First-principles data

β-Si3N4(0001) with 6.0 OH and 6.0 NH per nm², carrying the product of O-H* + Ru(cymene)(chd) → O-Ru(cymene)(chd·H)*, H2 adsorbed, 1.50 nm² cell by r²SCAN+rVV10 (remark: not checked against measurements; the slab has a lower form) → molecular adsorption energy (negative if bound) -0.09 eV